* reaction Mo(N(CH3)2)4(g) + 4 CH3OH(g) → Mo(s) + 4 HCN(g) + 4 CO(g) + 12 H2(g) + 4 CH3(g): CCSD(T) with measured sublimation enthalpies ΔH_298K for the reaction 13.84 eV
* reaction 1/2 [RhCl(PF3)2]2(g) + 4/3 Al(CH3)3(g) → RhAl(s) + 1/3 AlCl3(g) + 2 PF3(g) + 4 CH3(g): ωB97M-V with measured sublimation enthalpies and rev-vdW-DF2's formation energy of the solid (remark: this method missed its lab check) ΔH_298K for the reaction 4.47 eV
* reaction IrF6(gas) + 3/2 SiH4(gas) ⟶ Ir(solid) + 3/2 SiF4(gas) + 3 H2(gas): ωB97M-V with measured sublimation enthalpies (remark: this method missed its lab check) ΔH_298K for the reaction -15.55 eV
* the reaction Ru(Me-amd)2(CO)2(g) + 5 CH3CH(CH3)OH(g) → Ru(s) + 5 CH3C(CH3)O(g) + 2 CH2CO(g) + 2 N2(g) + 6 CH4(g), Me-amd: N,N'-dimethylacetamidinate: ωB97M-V with measured sublimation enthalpies (remark: this method missed its lab check) ΔH_298K for the reaction -0.33 eV
* reaction MoBr4(g) + 8 SiH2Cl2(g) → MoSi2(s) + 4 SiCl4(g) + 2 SiBr2(g) + 8 H2(g): ωB97M(2) with measured sublimation enthalpies and rev-vdW-DF2's formation energy of the solid (remark: the same calculation in ωB97M-V missed its lab check) ΔH_298K for the reaction -1.76 eV
* reaction NbH3Cp2(g) + 2 Si2H6(g) → NbSi2(s) + 2 cyclo[CH(SiH3)CHCHCHCH](g) + 9/2 H2(g): ωB97M(2) with measured sublimation enthalpies and rev-vdW-DF2's formation energy of the solid (remark: the same calculation in ωB97M-V missed its lab check) ΔH_298K for the reaction -1.25 eV
* the reaction Ta((CH3)3CN)(N(CH3)2)3(g) + 6 Al(C2H5)3(g) → Al3Ta(s) + 3 Al(N(CH3)2)(C2H5)2(g) + (CH3)3CNH2(g) + 12 C2H4(g) + 5 H2(g): CCSD(T) with measured sublimation enthalpies and rev-vdW-DF2's formation energy of the solid ΔH_298K for the reaction 7.38 eV
* reaction Ni(tmeda)Cl2(g) + 6 SiH3Cl(g) → NiSi2(s) + tmeda(g) + 4 SiCl2(g) + 9 H2(g), tmeda: tetramethylethylenediamine: CCSD(T) with measured sublimation enthalpies and rev-vdW-DF2's formation energy of the solid ΔH_298K for the reaction 4.25 eV
* the reaction 2 Ru(CO)4(g) + 3 SiH3N(CH3)2(g) → Ru2Si3(s) + 3 CH3NCH2(g) + 8 CO(g) + 6 H2(g): CCSD(T) with measured sublimation enthalpies and rev-vdW-DF2's formation energy of the solid ΔH_298K for the reaction 1.32 eV
* the reaction Rh(MeCp)(chd)(g) + 6 (CH3)2NNH2(g) → Rh(s) + C6H6(g) + 6 CH3NCH2(g) + 6 HCN(g) + 21/2 H2(g), chd: 1,3-cyclohexadiene: ωB97M(2) with measured sublimation enthalpies (remark: the same calculation in ωB97M-V missed its lab check) ΔH_298K for the reaction 7.75 eV
* the reaction W((CH3)3CN)2(N(CH3)2)2(g) + Si2H6(g) → WSi2(s) + 2 CH3C(CH2)CH3(g) + 2 CH3NCH2(g) + 2 H2(g) + 2 NH3(g): ωB97M(2) with measured sublimation enthalpies and rev-vdW-DF2's formation energy of the solid (remark: the same calculation in ωB97M-V missed its lab check) ΔH_298K for the reaction 1.25 eV
* deposition of TiSi2(s) from TiI4(g) and 4 SiH2Cl2(g), releasing 2 SiI2(g) and 8 HCl(g): ωB97M(2) with measured sublimation enthalpies and rev-vdW-DF2's formation energy of the solid (remark: the same calculation in ωB97M-V missed its lab check) ΔH_298K for the reaction 8.66 eV
* reaction Ti(C6H6)2(g) + 3 AlH3(N(CH3)3)(g) → Al3Ti(s) + C6H6(g) + 3 N(CH3)3(g) + 9/4 C2H4(g) + 3/2 CH4(g): ωB97M-V with measured sublimation enthalpies and rev-vdW-DF2's formation energy of the solid (remark: this method missed its lab check) ΔH_298K for the reaction -2.79 eV
* the reaction Ru(Me-amd)2(CO)2(g) + 2 [Al(CH3)2Cl]2(g) → RuAl2(s) + 2 Al(CH3)Cl2(g) + 2 CH3CHNCH3(g) + CH2NH(g) + HCN(g) + 2 CO(g) + 6 CH3(g), Me-amd: N,N'-dimethylacetamidinate: ωB97M-V with measured sublimation enthalpies and rev-vdW-DF2's formation energy of the solid (remark: this method missed its lab check) ΔH_298K for the reaction 14.72 eV
* reaction 2 Ni(iPr-dad)2(g) + SiCl4(g) + 2 H2(g) → Ni2Si(s) + 4 iPr-dad(g) + 4 HCl(g), iPr-dad: 1,4-diisopropyl-1,4-diazabutadiene: ωB97M(2) with measured sublimation enthalpies and rev-vdW-DF2's formation energy of the solid (remark: the same calculation in ωB97M-V missed its lab check) ΔH_298K for the reaction 2.41 eV
* reaction 3 Mo(C6H6)2(g) + SiH4(g) → Mo3Si(s) + 6 C6H6(g) + 2 H2(g): ωB97M(2) with measured sublimation enthalpies and rev-vdW-DF2's formation energy of the solid (remark: the same calculation in ωB97M-V missed its lab check) ΔH_298K for the reaction -5.27 eV